When Ga2 O2 Sc1 Y5 in Amm2 is calculated with r2SCAN, the formation energy is -1.6 eV per atom.
We ran r²SCAN+rVV10 on Ni1 Si2 Ti1 in P4/nmm and found that its formation energy is -0.6 eV per atom.